Computed values

- BiYTe3 [P21/m, monoclinic]: r²SCAN+rVV10 calculated band gap 1.2 eV
- Ag3IrO4 [P4122]: DFT-HSE06 calculated band gap 1.0 eV
- UNaP3O11 [P21/c, monoclinic]: DFT-r2SCAN calculated band gap 2.9 eV
- In2Pd2Sr [P4/nmm, tetragonal]: DFT-r2SCAN calculated band gap 0.0 eV
- CuNi4La2Si3 [P-4m2, tetragonal]: DFT-r2SCAN calculated band gap 0.0 eV
- CeAg2Rb3Cl9 [P-3m1, trigonal]: DFT-HSE06 calculated band gap 1.0 eV
- Cu2AuSi [Pmmm]: DFT-r2SCAN calculated band gap 0.0 eV
- AgLiCs2Cl4 [P4mm, tetragonal]: DFT-HSE06 calculated band gap 4.2 eV
- GaCa3N3 [P21/c, monoclinic]: DFT-HSE06 calculated band gap 3.4 eV
- Sn2URb3S6 [C2/m, monoclinic]: DFT-HSE06 calculated band gap 1.7 eV
- ZrInBa2Se5 [Cmc21, orthorhombic]: DFT-HSE06 calculated band gap 0.0 eV
- NbBiSe [C2/m, monoclinic]: DFT-HSE06 calculated band gap 0.0 eV
- Pu4PI5 [C2/m, monoclinic]: DFT-HSE06 calculated band gap 0.0 eV
- lanthanum yttrium oxide [Ibca, orthorhombic]: DFT-HSE06 calculated band gap 5.2 eV
- CeIClF [R3m, rhombohedral]: DFT-HSE06 calculated band gap 4.0 eV
- TaP4S4Cl5 [P-1, triclinic]: DFT-HSE06 calculated band gap 2.5 eV